HSE06 on r2SCAN geometries run on Nb-substituted rutile GeO2 (P42/mnm) ([Nb] = 1.5×10²¹ cm⁻³, 4.17% of Ge sites), periodic array of neutral dopants, at the undoped r2SCAN lattice, no spin-orbit coupling (remark: not checked against measurements) finished: Nb character of the CBM = 0.4 %, minority-minus-majority spin splitting of the conduction band minimum (CBM) = 0.009 eV